CO₂ adsorbed on the Co/Si termination of CoSi₂(110) / rev-vdW-DF2 / smallest bond length between O of the adsorbate and Si of the surface: 1.84 Å / smallest bond length between C of the adsorbate and Co of the surface: 1.86 Å / smallest bond length between C of the adsorbate and Si of the surface: 2.29 Å / intramolecular O–C bond length of the adsorbed species: 1.32 Å